First-principles data

With r2SCAN+rVV10, we obtain for monoclinic RbCrSnTe₃ [#11] a mean spins with what they induce (Cr) of 3 μB.